Formula & Space group & System & Theory & Result & expt. \\
\hline
ordered Zr$_{0.25}$Ti$_{0.75}$Si & Pm & under biaxial strain of +1% in the (001) plane & PBE & density of states within about 0.2 eV of the Fermi level 0.317 states/eV per atom & - \\
ordered W$_{0.25}$Mo$_{0.75}$N & P$\bar{3}$m1 & uniaxial [0001] strain of -0.75% & PBE & density of states within about 0.2 eV of the Fermi level 0.371 states/eV per atom & - \\
Li$_{2}$NiIn & F$\bar{4}$3m & under biaxial strain of -1.2% in the (111) plane & LDA & density of states within about 0.2 eV of the Fermi level 0.440 states/eV per atom; mean Fermi velocity 7.058 10⁵ m/s; energy relative to the unstrained cell 1.934 meV/atom; mean in-plane stress, positive in tension -1.974 GPa & - \\
Ru (ruthenium) & Fm$\bar{3}$m & - & RPBE & density of states within about 0.2 eV of the Fermi level 1.141 states/eV per atom; mean Fermi velocity 6.505 10⁵ m/s; shear modulus (Hill average) 180.8 GPa; Young's modulus (Hill average) 449.5 GPa; elastic constant C11 451.2 GPa; elastic constant C12 211.6 GPa & Ru (P63/mmc): Young's modulus = 413.7 GPa (annealed); Ru (hexagonal, P63/mmc): shear modulus = 170 GPa (293 K) \\